Simulation summary

formula; symmetry; method; total magnetic moment per atom [μ_B/atom]
WZrBaN₄; #2; DFT-r2SCAN; 0.0
InWBa₃P₄; #182; DFT-r2SCAN; 0.0
Cr₃LaAs₃; #15; r²SCAN+rVV10; 0.0
ZnLa₂S₄; #62; r²SCAN+rVV10; 0.0
Ta₃InN₆; #61; DFT-r2SCAN; 0.0
zinc arsenate; #64; r²SCAN+rVV10; 0.0
Au₂FeZr₅; #166; DFT-r2SCAN; 0.2
BiSnHgSr₂Li; #156; DFT-r2SCAN; 0.0